Calculations on an O atom (bonded to 1 In and 2 Ga; 3.06 Å from the defect) at an O vacancy (charge +2; the missing O was bonded to 3 In and 1 Zn; nearest metals In at 2.2 Å, In at 2.3 Å, In at 2.6 Å, Zn at 2.7 Å and Ga at 3.1 Å) in a-InGaZnO4 obtained at a quenching rate of 3 K ps⁻¹ with DFT-r2SCAN (remark: not checked against measurements; a learned potential made the glass; without the cell's charged background, about 0.2 eV higher per unit of positive charge; with the core hole its sign may differ) yield an O 1s binding energy shift in the initial-state approximation, relative to the O mean in the pristine film of -0.12 eV and an O 1s BE shift (initial state only, same atom, defective minus pristine) of 0.29 eV.